Q: What does r2SCAN+SOC give for marcasite-type NiAs2 (r2SCAN-optimized geometry with lattice parameters c < a < b)?
A: The average carrier speed at the Fermi level is 5.55 ×10⁵ m/s.

Task: estimate the LAK result for hexagonal LaNi4B [P6/mmm, hexagonal] (at the r2SCAN equilibrium geometry).
Answer: average carrier speed at the Fermi level 3.90 ×10⁵ m/s